| Formula | Symmetry | Case | Theory | Result |
|---|---|---|---|---|
| NbTa2Mo | F-43m, cubic | - | SCAN+rVV10 | electronic DOS in a window of about ±0.2 eV centered on the Fermi energy 1.036 states/eV per atom; Fermi velocity averaged over the Fermi surface 6.125 10⁵ m/s |
| SrCuIn3 | I4mm, tetragonal | on the lattice of LaCuIn3 | HSEsol | electronic DOS in a window of about ±0.2 eV centered on the Fermi energy 0.332 states/eV per atom |
| Mg3ZnO | Pm-3m, cubic | - | DFT-r2SCAN | electronic DOS in a window of about ±0.2 eV centered on the Fermi energy 0.208 states/eV per atom |
| Sn3Ge4C | P3m1, trigonal | at 6 GPa | DFT-PBEsol | electronic DOS in a window of about ±0.2 eV centered on the Fermi energy 0.134 states/eV per atom |
| TaNi6Sn | P4/mmm, tetragonal | - | rVV10 | electronic DOS in a window of about ±0.2 eV centered on the Fermi energy 0.632 states/eV per atom |
| TaSi | I41/amd | - | optB88-vdW | electronic DOS in a window of about ±0.2 eV centered on the Fermi energy 0.674 states/eV per atom; Fermi velocity averaged over the Fermi surface 4.865 10⁵ m/s |
| CoAgSn4 | P4/mmm, tetragonal | on the lattice of CoCuSn4 | TPSS | electronic DOS in a window of about ±0.2 eV centered on the Fermi energy 0.435 states/eV per atom |
| TaAsP | P4/nmm | - | DFT-r2SCAN | electronic DOS in a window of about ±0.2 eV centered on the Fermi energy 0.343 states/eV per atom; isotropically averaged Drude plasma energy 4.939 eV; intraband plasma frequency ω_p (E ∥ ab) 5.612 eV; c-axis unscreened plasma energy 3.191 eV; mean ρ_0 × λ over crystal directions 13.82 10⁻¹⁶ Ω m²; product of resistivity and electron mean free path in the ab plane 11.10 10⁻¹⁶ Ω m² |